We ran r²SCAN on vanadium on the molybdenum site (14-fold site) in Co3Mo4 (space group P6/mmm) (6.25% V) and found that its cell parameter a is 4.726 Å, its cell length c is 4.706 Å, its average nearest-neighbor distance at the 14-coordinate dopant site is 2.723 Å and its relative change in mean atomic volume is -0.790 %.

We ran HSE06 on CrK3H6 (space group Fm-3m) and found that its cell parameter a is 8.513 Å, its ρ is 1.887 g cm⁻³, its average nearest-neighbour interatomic distance is 2.076 Å and its minimum atomic pair distance r_min is 1.739 Å.

We ran PBEsol on nickel on the cobalt site (Ni_{Co}) in PtCoRuTa (space group Pmmm) (1 in 8) and found that its cell parameter a is 3.727 Å, its cell parameter along the b axis is 3.759 Å, its cell length c is 3.927 Å, its average nearest-neighbor distance at the 12-coordinate dopant site is 2.699 Å and its relative change in mean atomic volume is 0.113 %.

When In3Se (space group R-3m) is calculated with PBEsol, the cell parameter a is 3.911 Å, the cell length c is 23.47 Å, the ρ is 6.785 g cm⁻³, the average nearest-neighbour interatomic distance is 2.939 Å and the minimum atomic pair distance r_min is 2.888 Å.

When SnPtS2Te2 (space group Pm) is calculated with r2SCAN+D3(BJ), the cell parameter a is 5.801 Å, the cell parameter along the b axis is 3.848 Å and the cell length c is 6.585 Å.

When iron on the ruthenium site (Fe_{Ru}) (site 3 of 3) in Al6NiRu5 (space group P4/mmm) (1 in 20) is calculated with r²SCAN, the cell parameter a is 2.981 Å, the cell length c is 17.61 Å, the average nearest-neighbor distance at the 14-coordinate dopant site is 2.755 Å and the relative change in mean atomic volume is 0.004 %.

We ran r²SCAN on Ge9Si7 (space group Pmm2) and found that its cell parameter a is 3.935 Å, its cell parameter along the b axis is 3.936 Å and its cell length c is 22.24 Å.

We ran r²SCAN on rhodium on the cadmium site (Rh_{Cd}) in cadmium tin diphosphide chalcopyrite (1 in 8) and found that its cell parameter a is 5.914 Å, its cell length c is 11.45 Å, its average nearest-neighbor distance at the 4-coordinate dopant site is 2.283 Å and its relative change in mean atomic volume is -1.911 %.

When MoNb3N4 (space group P-6m2) is calculated with r²SCAN, the cell parameter a is 2.953 Å and the cell length c is 11.12 Å.

We ran HSE06 on sulfur on the oxygen site (S_{O}) (next to 2 Pt) in PtCa2O4 (space group Pbam) (1 in 16) and found that its cell parameter a is 5.883 Å, its cell parameter along the b axis is 9.596 Å, its cell length c is 3.240 Å, its average nearest-neighbor distance at the 2-coordinate dopant site is 2.267 Å and its relative change in mean atomic volume is 4.550 %.

When sodium on the calcium site (Na_{Ca}) (8-fold site) in Ir2Ca3Si4 (space group C2/m) (1 in 9) is calculated with r²SCAN, the cell parameter a is 11.10 Å, the cell parameter along the b axis is 4.129 Å, the cell length c is 8.006 Å, the average nearest-neighbor distance at the 8-coordinate dopant site is 3.225 Å and the relative change in mean atomic volume is 0.274 %.

When Sn3GeSi6 (space group Cm) is calculated with r²SCAN, the cell parameter a is 7.104 Å, the cell parameter along the b axis is 4.101 Å and the cell length c is 17.00 Å.